DFT results

GaAmTeO6 (P-31c) by r²SCAN => effective mass of electrons 14.00 mₑ